First-principles data

[SCAN] hexagonal PtSe (P6₃/mmc) (remark: doubtful: it includes the strain energy of another functional's geometry): ΔE_f = 0.0 eV/atom
[DFT (PBEsol)] In₂Sb₂S₃Te₃, two-dimensional structure: computed smallest valence-to-conduction band gap at the same k-point = 0.404 eV